DFT results

optB88-vdW//r²SCAN+rVV10 gives the reaction O-H* + HfCl4 → O-HfCl3* + HCl at a full inhibitor layer of phenylphosphonic acid (bound by PhPO3H2 + OH* → PC6H5O3* + H* + H2O; 3.3 per nm²) on amorphous HfO2 surface bearing 6.7 OH groups per nm² (simulation cell cross-section 1.19 nm²) (remark: not checked against measurements; one patch of a glass that a learned potential made) a reaction energy (from the separated reactants to the adsorbed products) of -0.67 eV and a reaction energy (from the separated reactants to the separated products) of -0.84 eV.

transition-state theory on r²SCAN+rVV10 gives the reaction C12H28NSi* → CH2* + C11H26NSi* at a full inhibitor layer of (dimethylamino)dimethyl(octyl)silane (bound by SiMe2(nOct)(NMe2) → SiC12H28N* + ½ H2; 1.9 per nm²) on clean (0001) surface of ruthenium (simulation cell cross-section 1.57 nm²) (remark: this method missed its lab check on layers' densities and losses; faster ways of decomposing weren't searched; some of the layer's molecules broke further as it was packed; the product can fall back, so it assumes a further step that takes 1 s; the products may lie far above their lowest places; the reference surface relaxed to a lower form; with estimated vibrations) a log10 of the net rate per site in s⁻¹, ignoring competing reactions (150 °C) of 0.4, a log10 of the net rate per site in s⁻¹, ignoring competing reactions (250 °C) of 0.3, a log10 of the net rate per site in s⁻¹, ignoring competing reactions (350 °C) of 0.2 and a log10 of the net rate per site in s⁻¹, ignoring competing reactions (450 °C) of 0.1.

rev-vdW-DF2//r²SCAN+rVV10 predicts that the reaction Hf(OiPr)4 → Hf(OiPr)3* + OiPr* (Hf(OiPr)4 = tetraisopropoxohafnium) at a full inhibitor layer of butanethiol (bound by BuSH → C4H9S* + ½ H2; 6.1 per nm²) on clean (110) surface of tungsten (simulation cell cross-section 1.48 nm²) (remark: not checked against measurements; a structure isn't fully relaxed; from a constrained structure, not a true saddle) has a transition-state energy (relative to the separated reactants) of 8.83 eV, an activation barrier (from the adsorbed state) of 9.47 eV and a shift of the transition-state energy by the inhibitor (inhibited less uninhibited surface, each at its best site) of 11.73 eV.

optB88-vdW//r²SCAN+rVV10 gives the reaction Mo(CO)2(NO)* + H2 → Mo(CO)(NO)(H2)* + CO on amorphous SiO2 with 4.1 OH per nm², carrying the product of O-H* + Mo(MeCp)(CO)2(NO) → O-Mo(CO)2(NO)* + MeCpH (simulation cell cross-section 1.45 nm²) (remark: not checked against measurements; one patch of a glass that a learned potential made; the saddle may be that of another motion; the slab has a lower form) an activation barrier (from the adsorbed state) of 1.64 eV and a transition-state energy (relative to the separated reactants) of 1.38 eV.

transition-state theory on rev-vdW-DF2//r²SCAN+rVV10 predicts that the reaction Ru(EtCp)2 → C14H17Ru* + H* (by C-H scission; Ru(EtCp)2 = bis(ethylcyclopentadienyl)ruthenium) at a full inhibitor layer of imidazole (bound by imidazole → C3H3N2* + ½ H2; 6.1 per nm²), less one molecule per cell, on bare Cu(111) (1.48 nm² cell, gas at 10 Pa) (remark: not checked against measurements; with estimated vibrations) has a Arrhenius activation energy of the reaction from the adsorbed state (250 °C) of 2.07 eV, a log10 of the rate constant of the reaction from the adsorbed state in s⁻¹ (250 °C) of -6.1, a log10 of the reverse rate constant in s⁻¹ (250 °C) of 4.6 and a log10 of the reaction probability per collision (250 °C) of -19.5.

transition-state theory on r²SCAN+rVV10 gives the reaction Ru(PhEt)(Et-chd) → Ru(PhEt)* + Et-chd (with further changes of bonds; Ru(PhEt)(Et-chd) = (1-ethyl-1,4-cyclohexadiene)(ethylbenzene)ruthenium) on H/O/TiN(111) with a full O layer on the next-layer N sites and an H:O ratio of 1:3, H sitting on O (0.93 nm² supercell, gas pressure 10 Pa) (remark: this method missed its lab check on sticking probabilities; from a constrained structure, not a true saddle; with estimated vibrations) a log10 of the reaction probability per collision (250 °C) of -8.6.

rev-vdW-DF2//r²SCAN+rVV10 gives the reaction O-H* + Hf(MeCp)2Me(OMe) → O-Hf(MeCp)2(OMe)* + CH4 (Hf(MeCp)2Me(OMe) = methoxo(methyl)bis(methylcyclopentadienyl)hafnium) on Si(100)-(2×1) surface with one OH and one H per dimer and all OH groups aligned on one side of the row (simulation cell cross-section 1.18 nm²) (remark: r2SCAN+rVV10 missed its lab check on barriers) an activation barrier (from the adsorbed state) of 0.62 eV and a transition-state energy (relative to the separated reactants) of -0.34 eV.